| Crystal | Space group | System | Theory | Remark | Result |
|---|---|---|---|---|---|
| orthorhombic Sc2SiAl | #51 | - | LDA | - | electronic density of states near the Fermi level (within about 0.2 eV) 0.800 states/eV per atom |
| hexagonal SiTe | #194 | - | LDA | - | electronic density of states near the Fermi level (within about 0.2 eV) 0.348 states/eV per atom; average band velocity magnitude at EF 7.504 10⁵ m/s; energy difference ΔE with respect to the Cmc21 phase 209.8 meV/atom |
| rhombohedral AgGeP | #160 | - | r²SCAN+rVV10 | - | electronic density of states near the Fermi level (within about 0.2 eV) 0.287 states/eV per atom; average band velocity magnitude at EF 5.625 10⁵ m/s |
| orthorhombic LaYPt2 | #38 | (001) plane strained biaxially by +0.8% | r2SCAN | - | electronic density of states near the Fermi level (within about 0.2 eV) 0.642 states/eV per atom; average band velocity magnitude at EF 4.932 10⁵ m/s; strain energy 1.197 meV/atom; average in-plane stress (tensile positive) 1.014 GPa |
| BaMg4Ge3 | P4/mmm | - | LDA | - | electronic density of states near the Fermi level (within about 0.2 eV) 0.184 states/eV per atom |
| trigonal SrLuPt2Ga2 | #164 | - | r2SCAN | - | electronic density of states near the Fermi level (within about 0.2 eV) 0.499 states/eV per atom; direction-averaged ωp 5.212 eV; basal-plane Drude plasma energy ħω_p 6.060 eV; intraband plasma energy for polarisation parallel to the c axis 2.837 eV; ρ × λ (directional average) 12.88 10⁻¹⁶ Ω m²; in-plane ρ0 × λ (⊥ c) 9.994 10⁻¹⁶ Ω m² |
| rhombohedral Y2N | #166 | - | rVV10 | - | electronic density of states near the Fermi level (within about 0.2 eV) 0.994 states/eV per atom |
| Pt5Sn2 | P4/mmm | - | r²SCAN+SOC | - | electronic density of states near the Fermi level (within about 0.2 eV) 0.229 states/eV per atom |
| orthorhombic MgRuAl | #47 | - | r2SCAN | - | electronic density of states near the Fermi level (within about 0.2 eV) 0.334 states/eV per atom; average band velocity magnitude at EF 7.341 10⁵ m/s; spin polarization near EF 4.11 %; largest local spin magnetic moment μ_spin 0.348 μB |
| orthorhombic NiTe2 | #58 | - | BEEF-vdW | - | electronic density of states near the Fermi level (within about 0.2 eV) 0.593 states/eV per atom |
| cubic ZrTaAl4 | #216 | - | optB88-vdW | - | electronic density of states near the Fermi level (within about 0.2 eV) 0.436 states/eV per atom |
| tetragonal SrCa2LaNi | #123 | (100) plane strained biaxially by -1.5% | MS1 | - | electronic density of states near the Fermi level (within about 0.2 eV) 0.711 states/eV per atom; strain energy 3.767 meV/atom; average in-plane stress (tensile positive) -1.053 GPa |
| tetragonal ScHfZnCd | #99 | in the unit cell of ScHfZnIn | r2SCAN | - | electronic density of states near the Fermi level (within about 0.2 eV) 0.673 states/eV per atom; average band velocity magnitude at EF 3.612 10⁵ m/s; direction-averaged ωp 3.736 eV; basal-plane Drude plasma energy ħω_p 3.652 eV; intraband plasma energy for polarisation parallel to the c axis 3.899 eV; ρ × λ (directional average) 16.48 10⁻¹⁶ Ω m² |
| rhombohedral TiTaCuC | #160 | in the unit cell of TiTaAuC | TM | - | electronic density of states near the Fermi level (within about 0.2 eV) 0.529 states/eV per atom; average band velocity magnitude at EF 2.421 10⁵ m/s |
| Sc3FeRh2 | P4/mmm | - | optB88-vdW | - | electronic density of states near the Fermi level (within about 0.2 eV) 0.727 states/eV per atom; largest local spin magnetic moment μ_spin 0.000 μB |
| monoclinic Pt2AgAu | #10 | - | WC | - | electronic density of states near the Fermi level (within about 0.2 eV) 0.500 states/eV per atom; average band velocity magnitude at EF 6.189 10⁵ m/s |
| rhombohedral Li2Hg2PSb | #160 | uniaxial [1-100] strain of -0.5% | rSCAN | - | electronic density of states near the Fermi level (within about 0.2 eV) 0.065 states/eV per atom |
| tetragonal TiCoAl | #107 | uniaxial strain ∥ [001]: -1.5%, transverse dimensions constant | WC | - | electronic density of states near the Fermi level (within about 0.2 eV) 0.955 states/eV per atom; average band velocity magnitude at EF 2.219 10⁵ m/s |
| tetragonal Zr2CuAs4 | #115 | +1.5% (001) biaxial strain, out-of-plane dimension fixed | LDA | - | electronic density of states near the Fermi level (within about 0.2 eV) 0.263 states/eV per atom; strain energy 7.170 meV/atom; average in-plane stress (tensile positive) 4.232 GPa |
| cubic HfTiTa4 | #216 | in the unit cell of HfZrTa4 | BEEF-vdW | - | electronic density of states near the Fermi level (within about 0.2 eV) 2.584 states/eV per atom |
| WRhPt | Imm2 | - | HSE06 | - | electronic density of states near the Fermi level (within about 0.2 eV) 0.421 states/eV per atom; average band velocity magnitude at EF 7.825 10⁵ m/s |
| tetragonal Hf2NbZn | #123 | - | HSE06 | - | electronic density of states near the Fermi level (within about 0.2 eV) 0.958 states/eV per atom; average band velocity magnitude at EF 3.896 10⁵ m/s |
| YAuNiGe2 | I-4m2 | on the lattice of YCuNiGe2 | PBEsol | - | electronic density of states near the Fermi level (within about 0.2 eV) 0.372 states/eV per atom; direction-averaged ωp 5.221 eV; basal-plane Drude plasma energy ħω_p 4.626 eV; intraband plasma energy for polarisation parallel to the c axis 6.244 eV; ρ × λ (directional average) 12.46 10⁻¹⁶ Ω m²; in-plane ρ0 × λ (⊥ c) 15.30 10⁻¹⁶ Ω m² |
| β-CoGa | - | uniaxial [001] strain of +1% | SG4 | doubtful: the average over energy may be far from the value at the Fermi level itself, and can even change the other way | electronic density of states near the Fermi level (within about 0.2 eV) 0.674 states/eV per atom; average band velocity magnitude at EF 2.703 10⁵ m/s |
| orthorhombic AgAuCuZn | #47 | - | r2SCAN | - | electronic density of states near the Fermi level (within about 0.2 eV) 0.273 states/eV per atom; average band velocity magnitude at EF 11.12 10⁵ m/s; direction-averaged ωp 8.616 eV; ρ × λ (directional average) 8.178 10⁻¹⁶ Ω m² |
| Y2Ta2GeSi | P4mm | - | PBEsol | - | electronic density of states near the Fermi level (within about 0.2 eV) 0.985 states/eV per atom; elastic stiffness constant C11 143.3 GPa; elastic stiffness constant C12 144.3 GPa; elastic stiffness constant C13 68.26 GPa; elastic stiffness constant C33 199.5 GPa; elastic stiffness constant C44 66.98 GPa |
| Nb2WMo | Fm-3m | - | optB88-vdW | - | electronic density of states near the Fermi level (within about 0.2 eV) 0.594 states/eV per atom; average band velocity magnitude at EF 8.169 10⁵ m/s |
| orthorhombic VNi | #65 | - | PBEsol | - | electronic density of states near the Fermi level (within about 0.2 eV) 1.244 states/eV per atom; average band velocity magnitude at EF 2.309 10⁵ m/s |
| orthorhombic Nb2HfC3 | #71 | - | r²SCAN+SOC | - | electronic density of states near the Fermi level (within about 0.2 eV) 0.292 states/eV per atom |
| FrPtF6 | R-3m | - | r²SCAN-L | - | electronic density of states near the Fermi level (within about 0.2 eV) 1.552 states/eV per atom |
| orthorhombic BaSrGaGe | #38 | - | PBEsol | - | electronic density of states near the Fermi level (within about 0.2 eV) 0.584 states/eV per atom; average band velocity magnitude at EF 2.582 10⁵ m/s; Hill shear modulus 20.09 GPa; Young's modulus (Voigt–Reuss–Hill average) 49.54 GPa; direction-averaged ωp 1.939 eV; ρ × λ (directional average) 40.66 10⁻¹⁶ Ω m² |
| tetragonal ZrTaFe2 | #123 | - | HSE06 | - | electronic density of states near the Fermi level (within about 0.2 eV) 0.609 states/eV per atom; largest local spin magnetic moment μ_spin 2.871 μB |